a-InGaZnO4 (cooling rate 3 K/ps), O atom (bonded to 1 In and 2 Ga; 2.97 Å from the defect) at an O vacancy holding two H (charge +2; as one H on metal and a hydroxyl; the missing O was bonded to 2 In, 1 Ga and 1 Zn; nearest metals Ga at 1.9 Å, Zn at 2.1 Å, In at 2.3 Å, In at 2.5 Å and Zn at 3.3 Å) by HSE06 on r²SCAN geometries (remark: such values missed their lab check; a learned potential made the glass) => nuclear quadrupole coupling constant C_Q of ¹⁷O 4.85 MHz
amorphous In-Ga-Zn-O (In:Ga:Zn = 3:1:1), O atom (bonded to 2 In and 1 Ga at 1.84 to 2.15 Å) (the lower in coupling of 2 such), defect-free, quenched sample 2 by r2SCAN meta-GGA (remark: such values missed their lab check; a learned potential made the glass) => nuclear quadrupole coupling constant C_Q of ¹⁷O -3.51 MHz, EFG tensor asymmetry 0.64
amorphous In-Ga-Zn-O (In:Ga:Zn = 2:1:1), O atom (bonded to 3 In and 1 Zn; to 2 In and 1 Zn without the defect; 3.45 Å from the defect) at interstitial H (charge -1; as a hydroxyl; nearest metals In at 2.6 Å, Zn at 2.6 Å, In at 2.6 Å, In at 2.6 Å and Zn at 2.7 Å) by HSE06 on r²SCAN geometries (remark: such values missed their lab check; a learned potential made the glass; it may ionize in a larger cell; metals trap two of the electrons, and in HSE06 such forms are almost never as stable as charge +1) => nuclear quadrupole coupling constant C_Q of ¹⁷O 1.69 MHz
amorphous In-Zn oxide (In:Zn = 1:1), O atom (bonded to 2 In and 1 Zn at 1.96 to 2.14 Å), defect-free, quenched sample 1 by r2SCAN meta-GGA (remark: such values missed their lab check; a learned potential made the glass) => nuclear quadrupole coupling constant C_Q of ¹⁷O 4.34 MHz, EFG tensor asymmetry 0.77
amorphous In-Zn oxide (In:Zn = 2:1), O atom (bonded to 3 In and 1 Zn; 3.31 Å from the defect) at an O vacancy (charge 0; the missing O was bonded to 3 In and 1 Zn; nearest metals In at 1.7 Å, Zn at 1.8 Å, In at 2.2 Å, In at 3.0 Å and In at 3.3 Å) by r2SCAN meta-GGA (remark: such values missed their lab check; a learned potential made the glass; it may ionize in a larger cell) => nuclear quadrupole coupling constant C_Q of ¹⁷O 4.15 MHz, EFG tensor asymmetry 0.70
non-crystalline In-Ga oxide of metal composition In:Ga = 1:1, O atom (bonded to 4 In at 2.16 to 2.32 Å), defect-free, quenched sample 4 by r²SCAN with semicore states (remark: such values missed their lab check; a learned potential made the glass) => nuclear quadrupole coupling constant C_Q of ¹⁷O -1.96 MHz
amorphous In-Ga-Zn-O (In:Ga:Zn = 1:3:6), O atom (bonded to 1 In and 3 Zn at 1.99 to 2.22 Å), defect-free, quenched sample 2 by LAK on r²SCAN geometries (remark: such values missed their lab check; a learned potential made the glass) => nuclear quadrupole coupling constant C_Q of ¹⁷O 3.08 MHz
amorphous In-Ga-Zn-O (In:Ga:Zn = 1:1:2), O atom (bonded to 1 In, 1 Ga and 1 Zn; 3.62 Å from the defect) at interstitial H (charge -1; as a hydroxyl; nearest metals Ga at 2.4 Å, In at 2.6 Å, Zn at 2.9 Å, Ga at 3.1 Å and Ga at 3.3 Å) by r2SCAN meta-GGA (remark: such values missed their lab check; a learned potential made the glass; metals trap two of the electrons, and in HSE06 such forms are almost never as stable as charge +1; includes a lasting rearrangement of the glass) => nuclear quadrupole coupling constant C_Q of ¹⁷O 4.24 MHz, EFG tensor asymmetry 0.15